crystal; space group; theory; result
Y2PtAl6Si4; R-3m; r2SCAN; "σ_abs/V for a small spherical nanoparticle in water at λ = 400–700 nm 13 μm²/μm³; σ_abs/V for a small spherical nanoparticle in water at λ = 700–1350 nm 5.7 μm²/μm³"
In5GaBi; P4/mmm; r2SCAN; "nearest-neighbour In–Ga distance 2.94 Å; nearest-neighbour In–Bi distance 3.22 Å"
orthorhombic SnPdEu; #62; r2SCAN; "Sn 5s orbital occupancy per atom 1.3; EF-referenced center of mass of the occupied Sn 5s partial DOS -7.61 eV; Sn 5p orbital occupancy per atom 2.7; EF-referenced center of mass of the occupied Sn 5p partial DOS -2.49 eV"
orthorhombic VNiK2S4; #70; r²SCAN+rVV10; "K-site Vzz 1.11 ×10²¹ V/m²; asymmetry parameter η of the K EFG tensor 0.84; magnitude of the K quadrupole coupling constant 1.61 MHz; highest NQR transition frequency for K 0.896 MHz; Ni-site Vzz -13.2 ×10²¹ V/m²; asymmetry parameter η of the Ni EFG tensor 0.25"
monoclinic CrP2O7; #15; r²SCAN+U; magnetic moment at the Cr site 1.81 μ_B
tetragonal Ce2PS; #141; r2SCAN; DOS at the Fermi level 0.52 per eV per atom
orthorhombic VF4; #58; r²SCAN+U+rVV10; "V 3d orbital occupancy per atom 2.7; occupied V 3d band center relative to the valence band maximum -4.02 eV; F 2p orbital occupancy per atom 5.5; occupied F 2p band center relative to the valence band maximum -4.18 eV"
rhombohedral CoInB2O6; #148; r²SCAN+U; heat of formation -2.12 eV atom⁻¹
monoclinic Al2Ga4Mg3; #12; r2SCAN; heat of formation -0.07 eV atom⁻¹
Fe2Ni8Ge; C2/m; r2SCAN; magnetic moment at the Fe site 3.08 μ_B
orthorhombic CdSiAsP; #24; r²SCAN shifted to the HSE06 gap; "long-wavelength refractive index 3.14; electronic contribution to the dielectric constant 9.87; real part of the complex refractive index at 589 nm 3.63; optical birefringence (λ → ∞) 0.031; birefringence at 589 nm 0.039; direct absorption onset at α = 1 μm⁻¹ 2.36 eV"
orthorhombic Gd3ONTe2; #62; r2SCAN; "maximum local spin magnetic moment μ_spin within a sphere 6.86 μ_B; min E(other magnetic orders) − min E(altermagnetic orders) -0.8 meV per magnetic atom"
monoclinic InAuBa4; #15; r2SCAN; "In-site Vzz 8.64 ×10²¹ V/m²; asymmetry parameter η of the In EFG tensor 0.52; magnitude of the In quadrupole coupling constant 161 MHz; highest NQR transition frequency for In 26.3 MHz"
chalcopyrite NaPN2; -; r²SCAN shifted to the HSE06 gap; "n⊥c (λ = 589 nm) 1.95; c-axis refractive index at 589 nm 1.92"
tetragonal UBa2O2N2; #139; r2SCAN; heat of formation -2.34 eV atom⁻¹
tetragonal Be2Na4K2O5; #136; r2SCAN; "bulk modulus divided by modulus of rigidity 3.07; longitudinal elastic wave velocity (vl) 5.83 km s⁻¹; transverse wave speed cT 2.78 km s⁻¹; Debye sound velocity vD 3.12 km s⁻¹; TD 391 K; minimum lattice thermal conductivity κ_min 1.1 W m⁻¹ K⁻¹"